the Ge(110)/SiGe(110) interface was studied in r²SCAN+rVV10, where its work of separation equals 2.97 J/m², its shortest distance across equals 2.39 Å and its interface dipole equals 0.03 eV.
the Cs2S(001)/BaSrTi2O6(110) [perovskite (100)] interface was studied in r²SCAN+rVV10, where its work of separation equals 0.57 J/m², its shortest distance across equals 2.35 Å and its interface dipole equals -1.71 eV.
Within r²SCAN+rVV10, Pt(001)/SrO(001) (rock salt structure) (remark: this method failed a lab check: a work of adhesion's change between two substrates) is found to have a work of separation of 1.34 J/m², a work of adhesion (at most twice the metal's surface energy) of 1.34 J/m² and a contact angle of 118 degrees.
Fddd TiSi2(111) on Fm-3m VN(100) was studied in r²SCAN+rVV10, where its work of separation equals 1.28 J/m², its shortest distance across equals 1.77 Å and its contact potential equals 0.84 eV.